- CaAg₃Sn₃ (space group R-3, rhombohedral): r2SCAN meta-GGA Vzz(Sn) 10.0 ×10²¹ V/m², η of the EFG at Sn 0.80